DFT results

PBEsol+DMFT gives CoAg2Cu2 (I4/mmm, no. 139) (+1% biaxial strain in the (001) plane) a long-time d-shell moment in the paramagnet (maximum over sites) of 1.377 μB, a maximum equal-time d-shell moment of 1.742 μB and a m*/m_band of 5.017.

PBEsol+DMFT predicts that Rh2CoSe6 (C2/m, no. 12) has a long-time d-shell moment in the paramagnet (maximum over sites) of 0.241 μB, a maximum equal-time d-shell moment of 1.391 μB and a m*/m_band of 1.256.

PBEsol+DMFT gives Zr2CrN (P6_3/mmc, no. 194) (remark: not the ground state) a long-time d-shell moment in the paramagnet (maximum over sites) of 4.027 μB and a maximum equal-time d-shell moment of 4.181 μB.

PBEsol+DMFT predicts that MgVF6 (I4/mmm, no. 139) has a long-time d-shell moment in the paramagnet (maximum over sites) of 0.979 μB and a maximum equal-time d-shell moment of 1.380 μB.

PBEsol+DMFT gives HfFeRhTl (F-43m, no. 216) a long-time d-shell moment in the paramagnet (maximum over sites) of 0.600 μB, a maximum equal-time d-shell moment of 1.840 μB and a m*/m_band of 1.832.

PBEsol+DMFT gives Fe9Ge (C2/m, no. 12) (+1.6% uniaxial strain along [001]) a long-time d-shell moment in the paramagnet (maximum over sites) of 2.165 μB and a maximum equal-time d-shell moment of 2.512 μB.

PBEsol+DMFT gives Fe2Rh3Pt2 (C2/m, no. 12) (on the lattice of Ir2Rh3Pt2) a long-time d-shell moment in the paramagnet (maximum over sites) of 2.746 μB and a maximum equal-time d-shell moment of 2.946 μB.

PBEsol+DMFT gives RuAl2 (Fm-3m, no. 225) a long-time d-shell moment in the paramagnet (maximum over sites) of 0.080 μB, a maximum equal-time d-shell moment of 1.341 μB and a m*/m_band of 1.086.

PBEsol+DMFT gives SrCuMnGe2 (C2) (remark: not the ground state) a long-time d-shell moment in the paramagnet (maximum over sites) of 2.959 μB and a maximum equal-time d-shell moment of 3.247 μB.

PBEsol+DMFT gives Pd8AgAu (P2/m, no. 10) a long-time d-shell moment in the paramagnet (maximum over sites) of 0.151 μB, a maximum equal-time d-shell moment of 0.729 μB and a m*/m_band of 1.261.

PBEsol+DMFT gives YRu3AlSn (P6_3/mmc, no. 194) (+3.6% biaxial strain in the (0001) plane) a long-time d-shell moment in the paramagnet (maximum over sites) of 0.296 μB, a maximum equal-time d-shell moment of 1.512 μB and a m*/m_band of 1.369.

PBEsol+DMFT gives L12 NbRu3 (-1.2% uniaxial strain along [110]) a long-time d-shell moment in the paramagnet (maximum over sites) of 0.159 μB, a maximum equal-time d-shell moment of 1.703 μB and a m*/m_band of 1.210.

PBEsol+DMFT gives IrCo7 (Fm-3m, no. 225) a long-time d-shell moment in the paramagnet (maximum over sites) of 0.991 μB, a maximum equal-time d-shell moment of 1.688 μB and a m*/m_band of 2.215.

PBEsol+DMFT gives Mn3Cr5Fe3Si5 (R3m, no. 160) (+3% biaxial strain in the (0001) plane, other dimensions held) a long-time d-shell moment in the paramagnet (maximum over sites) of 2.825 μB and a maximum equal-time d-shell moment of 3.152 μB.

PBEsol+DMFT gives quaternary Heusler MnFeCoGa (F-43m) (-0.75% biaxial strain in the (001) plane) a long-time d-shell moment in the paramagnet (maximum over sites) of 3.126 μB and a maximum equal-time d-shell moment of 3.384 μB.

PBEsol+DMFT gives LiMgPdSn-type CrFeCoGe a long-time d-shell moment in the paramagnet (maximum over sites) of 2.240 μB and a maximum equal-time d-shell moment of 2.806 μB.

PBEsol+DMFT predicts that NiPt4Al5 (P3m1) has a long-time d-shell moment in the paramagnet (maximum over sites) of 0.040 μB, a maximum equal-time d-shell moment of 0.940 μB and a m*/m_band of 1.025.

PBEsol+DMFT gives Mn4Pd3Ni (I4/mmm, no. 139) (on the lattice of Mn4Co3Ni) a long-time d-shell moment in the paramagnet (maximum over sites) of 3.487 μB and a maximum equal-time d-shell moment of 3.639 μB.

PBEsol+DMFT predicts that ordered Ta0.5Nb0.5Co2 (P6_3mc, no. 186) has a long-time d-shell moment in the paramagnet (maximum over sites) of 0.368 μB, a maximum equal-time d-shell moment of 1.757 μB and a m*/m_band of 1.467.

PBEsol+DMFT predicts that VOI (P2/c, no. 13) has a long-time d-shell moment in the paramagnet (maximum over sites) of 1.861 μB, a maximum equal-time d-shell moment of 2.216 μB and a m*/m_band of 4.781.

PBEsol+DMFT gives Ni5S (P-1, no. 2) (on the lattice of Pd5S) (remark: doubtful: the cells may differ in a second way, such as a distortion that only some of them made, so their differences needn't come from the stated change) a long-time d-shell moment in the paramagnet (maximum over sites) of 0.662 μB, a maximum equal-time d-shell moment of 1.049 μB and a m*/m_band of 3.199.

PBEsol+DMFT gives Fe5Si (P-3m1, no. 164) a long-time d-shell moment in the paramagnet (maximum over sites) of 2.210 μB and a maximum equal-time d-shell moment of 2.533 μB.

PBEsol+DMFT gives ordered Zr0.5Ti0.5Ir3 (Fm-3m, no. 225) (+1.6% uniaxial strain along [001]) a long-time d-shell moment in the paramagnet (maximum over sites) of 0.030 μB, a maximum equal-time d-shell moment of 1.562 μB and a m*/m_band of 1.009.

PBEsol+DMFT predicts that MoRu4Co3 (Cmm2) (at 4.5 GPa) has a long-time d-shell moment in the paramagnet (maximum over sites) of 0.366 μB, a maximum equal-time d-shell moment of 1.774 μB and a m*/m_band of 1.445.